β-Ga$_{2}$O$_{3}$ in C2/m, Mg–Mg complex (MgGa–MgGa), charge +1, spin 3/2, on the Ga site with 6 O at a mean 2.00 Å and the Ga site with 6 O at a mean 2.00 Å, about C1 symmetry, nucleus: Ga with 4 O at 1.80 to 1.91 Å, 1.91 Å from the atom with the most spin / hybrid DFT (HSE06) (remark: the isotropic part lacks core polarization) / A$_{iso}$(⁶⁹Ga) -26.8 MHz / ⁶⁹Ga anisotropic hyperfine parameter b (A∥ = a + 2b) 0.73 MHz